DFT results

Formula, Space group, Case, Method, Remark, Shortest Ga–O bond length at peak stress among bonds present in the unstrained crystal [Å], max. Ga-O interatomic distance at max. stress (zero-strain neighbor list) [Å]
Ga2O3, C2/m, "β-gallia-type structure, axes b < c < a, β = 104°, in hydrostatic tension", r²SCAN, past the first instability in r2SCAN, 1.88, 2.21